Computed values

DFT-r2SCAN predicts that monoclinic Ag2GeTeS2 (space group Cc) has an average volume per atom of 25.2 Å^3/atom.
GW (G₀W₀@r2SCAN) gives orthorhombic HfSnS3 (space group Pnma) (start: r²SCAN) a calculated Eg of 1.69 eV.
DFT-r2SCAN predicts that trigonal NiVTe2 (space group P-3m1) (spin-unpolarized) has an average volume per atom of 19.2 Å^3/atom.
DFT-r2SCAN gives monoclinic Ca7SnGe16O40 (space group C2) a r2SCAN electronic dielectric constant of 3.66.
DFT-r2SCAN predicts that orthorhombic YMg2Ga4 (space group Immm) has a magnetic moment per atom of 0.00 Bohr magnetons per atom.
DFT-r2SCAN predicts that the (112) orthorhombic HfNiGe surface (space group Pnma) (spin-unpolarized) has a specific surface energy of 2.04 J m⁻².
DFT-r2SCAN predicts that orthorhombic La4Ni3RuSi4 (space group Pmm2) has a magnetic moment per atom of 0.00 Bohr magnetons per atom.
DFT-r2SCAN predicts that Ga at an interstitial site in monoclinic Zr4N5 (space group C2/m) (remark: with one Zr atom pushed out of its site, with the framework broken) has a binding energy for single-Ga insertion of -1.75 eV.
DFT-r2SCAN gives the (102) surface of RbNbN2 (space group Pbca) a specific surface energy of 1.31 J m⁻².
DFT-r2SCAN gives Sc5Ru19P12 (space group P-62m) a formation energy of -0.88 eV per atom.
DFT-PBEsol gives W2CuAl5 (space group P-4m2) a formation energy of -0.16 eV per atom.
DFT-r2SCAN gives orthorhombic LiCa7Pt24O48 (space group Cmmm) a maximum magnetic moment on an individual atom of 0.08 μB, a volume magnetization μ0M of 0.01 T and an abs(P(EF)) of 11 %.